Computed values

Compound, Symmetry, System, measured, Theory, Remark, Result
C5H12O4, No. 82, -, -, r2SCAN+rVV10, -, directionally averaged hole effective mass (harmonic mean) 2.888 m_e
MgGeS3, No. 15, -, -, r²SCAN, -, directionally averaged hole effective mass (harmonic mean) 1.149 m_e
LiVPtHg, No. 216, -, -, optB88-vdW, -, directionally averaged hole effective mass (harmonic mean) 0.234 m_e; Hill shear modulus 25.18 GPa; polycrystalline Young's modulus (Hill) 70.98 GPa; single-crystal elastic constant C11 142.8 GPa; single-crystal elastic constant C12 125.1 GPa
SO3 (sulfur trioxide), No. 14, -1% axial strain in the [001] direction, -, r2SCAN+D3(BJ), -, directionally averaged hole effective mass (harmonic mean) 3.308 m_e; E_strained − E_unstrained 0.321 meV atom⁻¹; uniaxial stress (tension positive) -0.259 GPa
HgN3 (mercurous azide), No. 14, at 0.5 gigapascals, -, rev-vdW-DF2, -, directionally averaged hole effective mass (harmonic mean) 0.720 m_e
Ga2Zn2O5, No. 164, -, -, AM05, doubtful, directionally averaged hole effective mass (harmonic mean) 1.257 m_e
cubic potassium hexachlorostannate, No. 225, -, -, GGA-PBEsol, doubtful, directionally averaged hole effective mass (harmonic mean) 1.340 m_e
Al3B2As4Sb, Cm, -, -, r²SCAN, -, directionally averaged hole effective mass (harmonic mean) 0.228 m_e
Bi2Te3 (bismuth telluride), No. 11, -, Bi2Te3 (R-3m): hole mass = 0.21 m_e (300 K), r2SCAN+D4, -, directionally averaged hole effective mass (harmonic mean) 0.420 m_e; median optical transition energy 2.383 eV
MgCu2SiSSe3, No. 8, ε_biax = +0.8% in the (001) plane, -, GGA-PBEsol, -, directionally averaged hole effective mass (harmonic mean) 0.392 m_e; E_strained − E_unstrained 0.644 meV atom⁻¹; average in-plane stress (tensile positive) 0.622 GPa
LaSiNbO6, No. 163, -, -, r²SCAN, doubtful, directionally averaged hole effective mass (harmonic mean) 1.191 m_e
CsNaTlBi, No. 160, -, -, GGA-PBEsol, -, directionally averaged hole effective mass (harmonic mean) 0.420 m_e
N, P-1, +1.5% uniaxial strain along [010], -, r2SCAN+D3(BJ), doubtful, directionally averaged hole effective mass (harmonic mean) 5.245 m_e
ZrTiO4 (zirconium titanate), No. 47, +2.4% axial strain in the [010] direction, -, DFT-LDA, -, directionally averaged hole effective mass (harmonic mean) 2.562 m_e
C10H14O4Pt, No. 2, at 2 gigapascals, -, HSE06+D3(BJ), doubtful, directionally averaged hole effective mass (harmonic mean) 1.493 m_e
zinc-blende magnesium selenide, -, applied [001]–[110] shear of +1.12%, -, GGA-PBEsol, -, directionally averaged hole effective mass (harmonic mean) 0.493 m_e; E_strained − E_unstrained 0.234 meV atom⁻¹; τ_shear 0.252 GPa
RbCl3, No. 166, -, -, r²SCAN, doubtful, directionally averaged hole effective mass (harmonic mean) 2.348 m_e
Na2LiAg3C6, No. 155, -, -, BEEF-vdW, -, directionally averaged hole effective mass (harmonic mean) 1.852 m_e; median optical transition energy 5.921 eV
Pb3GeSe4, No. 139, -, -, LAK, -, directionally averaged hole effective mass (harmonic mean) 0.168 m_e
GeSSe, No. 46, with the lattice vectors of SiSSe, -, MGGAC, -, directionally averaged hole effective mass (harmonic mean) 1.916 m_e
SbNSe, No. 14, ε_biax = +1% in the (001) plane, -, rev-vdW-DF2, -, directionally averaged hole effective mass (harmonic mean) 0.293 m_e; E_strained − E_unstrained 0.007 meV atom⁻¹; average in-plane stress (tensile positive) 0.099 GPa
willemite-II silicon nitride, No. 220, ε_biax = +0.5% in the (001) plane, -, r²SCAN, doubtful, directionally averaged hole effective mass (harmonic mean) 1.332 m_e
Sr3SiH2, No. 63, -, -, r²SCAN, -, directionally averaged hole effective mass (harmonic mean) 0.886 m_e
Sc2S3 (scandium(III) sulfide), No. 70, at 1.5 gigapascals, -, r2SCAN+D3(BJ), -, directionally averaged hole effective mass (harmonic mean) 0.451 m_e
Ga2SeTe2, No. 44, -, -, r²SCAN, doubtful, directionally averaged hole effective mass (harmonic mean) 0.419 m_e
Li2InNiF8, Cmmm, at 3 GPa, -, GGA-PBEsol, doubtful, directionally averaged hole effective mass (harmonic mean) 4.593 m_e
S (sulfur), No. 63, at 3 gigapascals, -, TASK, doubtful, directionally averaged hole effective mass (harmonic mean) 0.677 m_e
Zn4Sn3SiP8, C2, +2.4% biaxial strain in the (001) plane, -, GGA-PBEsol, -, directionally averaged hole effective mass (harmonic mean) 0.163 m_e; E_strained − E_unstrained 11.70 meV atom⁻¹; average in-plane stress (tensile positive) 3.638 GPa
C17H22O5S, No. 1, at 6 gigapascals, -, optB86b-vdW, -, directionally averaged hole effective mass (harmonic mean) 2.743 m_e
Ir4Sb4TeS3, No. 146, with the lattice vectors of Ir4Bi4TeS3, -, GGA-PBEsol, -, directionally averaged hole effective mass (harmonic mean) 0.441 m_e; median optical transition energy 3.093 eV
CsCuC2, P4/mmm, on the lattice of RbCuC2, -, r²SCAN, doubtful, directionally averaged hole effective mass (harmonic mean) 0.685 m_e
CdMgSeTe, No. 31, -, -, DFT-LDA, -, directionally averaged hole effective mass (harmonic mean) 0.493 m_e